crystal  case  theory  remark  result
the reaction RhCl(PF3)2* → Rh(PF3)2* + Cl* on Rh(211) precovered with 11.2 B per nm²  1.78 nm² cell  harmonic transition-state theory on optB88-vdW//rev-vdW-DF2  the same calculation in rev-vdW-DF2 missed its lab check on clean surfaces' barriers; the surface itself rearranges; only an estimate, as no saddle converged; may be too fast, as any rise to the separated fragments isn't counted  reactive sticking coefficient at 300 °C (log10) 0.0
the reaction RuCl2(CO)3* → RuCl(CO)3* + Cl* on Ru(0001) precovered with 11.8 Si per nm²  1.02 nm² cell  harmonic transition-state theory on rev-vdW-DF2  this method missed its lab check on clean surfaces' barriers; the layer has a lower arrangement that the search missed; an earlier saddle may be higher; may be too fast, as any rise to the separated fragments isn't counted  reactive sticking coefficient at 300 °C (log10) 0.0
dissociation step H₂(a) → 2 H(a) over Mo(110) with an adlayer of 3.6 PF₃ per nm²  1.12 nm² cell  harmonic transition-state theory on rev-vdW-DF2  this method missed its lab check on clean surfaces' barriers; any barrier to entering the layer is left out  log10 of the reactive sticking coefficient at 300 °C, neglecting site blocking by the layer 0.0